First-principles data

Formula & Case & Method & Remark & Lower limit of log10 of the uptake rate on H-terminated SiGe over that on HfO2 (150 °C) & Lower limit of log10 of the uptake rate on H-terminated SiGe over that on HfO2 (250 °C) & Upper limit of log10 of the uptake rate on H-terminated SiGe over that on HfO2 (150 °C) & Upper limit of log10 of the uptake rate on H-terminated SiGe over that on HfO2 (250 °C) \\
\hline
Si0.5Ge0.5(100)-(2×1), with one H on each dimer atom versus amorphous HfO2 with 6.7 OH per nm² & initial uptake of tetrakis(dimethylamido)hafnium after the inhibitor butanethiol (100 Pa; a full layer wherever it stays), 10 Pa precursor partial pressure & transition-state theory on r²SCAN+rVV10 (no better than guessing on published processes) & this method missed its lab check on sticking probabilities; first steps on ideal surfaces, not a film's selectivity; one patch of a glass that a learned potential made; the limits are for a further step that takes 1 s or no time; this approach missed its lab check on selectivity; uptake on H-terminated SiGe may be too low; uptake on HfO2 may be too low & -2.8 & -3.5 & 1.5 & 2.2 \\